## pyrite-type MgTe<sub>2</sub>
r2SCAN meta-GGA results
calculated least direct gap: 1.39 eV

## YTa<sub>3</sub>O<sub>9</sub> (yttrium tantalum oxide) (P2<sub>1</sub>/m)
HSE06 hybrid DFT results
calculated least direct gap: 4.28 eV
density: 8.52 g/cm³
energy above competing phases: 6 meV/atom

## As<sub>4</sub>SeS<sub>2</sub> (R-3m)
r2SCAN+rVV10 results
magnetic moment: 0.00 μB/atom

## (201)-oriented Ag<sub>2</sub>CdGeTe<sub>2</sub>Se<sub>2</sub> surface (C2)
r2SCAN meta-GGA results
surface energy: 0.32 J/m2

## Zn<sub>3</sub>Se<sub>2</sub>S (Cc)
r2SCAN meta-GGA results
lattice thermal conductivity in its best direction at 300 K by the Boltzmann equation in r2SCAN: 15.68 W/(m K)

## CaBi<sub>2</sub>O<sub>5</sub> (calcium bismuth oxide) (Pbca), (021) slab
r2SCAN+rVV10 results
surface energy: 0.91 J/m2

## Y<sub>2</sub>GeSe (R-3m)
r2SCAN meta-GGA results
bulk modulus: 70 GPa

## vacancy-ordered double perovskite cesium titanium(IV) iodide
Boltzmann transport with scattering in proportion to the density of states (r2SCAN's bands fitted to HSE06's, with spin-orbit coupling) results
Seebeck coefficient with 10²¹ electrons per cm³ at 600 K, with scattering in proportion to the density of states: -133 μV/K
Seebeck coefficient with 10²¹ holes per cm³ at 600 K, with scattering in proportion to the density of states: 88 μV/K